| compound | space group | case | theory | remark | result |
|---|---|---|---|---|---|
| trigonal Ag<sub>3</sub>ClBr<sub>2</sub> | P-3m1, #164 | Hg<sub>Ag</sub> (next to 3 Br and 3 Cl), 1 in 12 | PET-OMat-S+D3(BJ) (machine-learned potential) | - | substitutional energy 0.48 eV |
| monoclinic ordered Sn<sub>0.5</sub>Ge<sub>0.5</sub>Bi<sub>2</sub>Te<sub>4</sub> | Cm, #8 | atomically thin sheet, 2 layers | r2SCAN+D3(BJ) | doubtful | vacuum work function 5.28 eV |
| rock salt strontium telluride | - | (110) facet, 11.9 Å film | WC | - | surface formation energy 0.71 J/m^2 |
| orthorhombic ordered Ta<sub>0.5</sub>Nb<sub>0.5</sub> | Cmme, #67 | - | SevenNet-0 (machine-learned potential) | - | lowest Γ-point phonon frequency excluding acoustic modes (imaginary reported as negative) 44.86 cm^-1 |